crystal, space group, theory, remark, ΔE_mix vs. P4/mmm CuGaSe₂ and P4/mmm CuGaS₂ [meV/atom]
Cu₂Ga₂SeS₃, I4/mmm, SevenNet-0 (machine-learned potential), doubtful: the cell and its end members may not have kept one structure, 20.22